Simulation summary

crystal  system  theory  remark  equilibrium surface coverage at 200 °C under 10 Pa of PF3 [per nm²]  equilibrium surface coverage at 300 °C under 10 Pa of PF3 [per nm²]  equilibrium surface coverage at 400 °C under 10 Pa of PF3 [per nm²]
PF3/Mo5Si3(110) adlayer system with Si termination  lateral cell area: 1.01 nm²  harmonic free energies on RPBE//rev-vdW-DF2  not checked against measurements; rough, and ignores reactions  0.0  0.0  0.0